We ran HSE06 hybrid DFT on Ca2Pd4InSn in P-3m1 and found that its density of states within about 0.2 eV of the Fermi energy is 0.377 states/eV per atom.